Calculated properties

Formula	Symmetry	Case	Functional	Calculated band gap [eV]
CrAsSe	Pca2_1	spin-parallel state	HLE17	0.31
VPt3S8	C2/m	-	HSE	0.00
V2CrTe6	C2/m	-	HSE	0.00
thiourea (CH4N2S)	Pnma	+1.2% uniaxial strain along [001]	rVV10	3.13
AgCuHgGeS4	I-4	uniaxial ε_[100] = -3%, ε_⊥ = 0	HSE	1.22
Sn4S6SeTe	P3m1	-	HSE	0.00
In2VF6	C2/m	spins ferromagnetic	BEEF-vdW	0.00
BaYNaTe3	Cmcm	-	HSE	1.60